First-principles data

Within hybrid DFT (HSE06), a magnesium substitutional on silicon in 4H-silicon carbide (4H polytype, charge -1, spin 1/2, on the quasi-cubic site of Si, about Cs symmetry, nucleus: C with 4 Si at 1.87 to 1.90 Å, 5.92 Å from the atom with the most spin, mean of 2 alike) is found to have a principal ¹³C hyperfine value (smallest in size) of -0.55 MHz, a principal ¹³C hyperfine value (middle in size) of -0.56 MHz, a principal ¹³C hyperfine value (largest in size) of 7.34 MHz and a core-polarization part of the isotropic ¹³C hyperfine coupling of -2.96 MHz.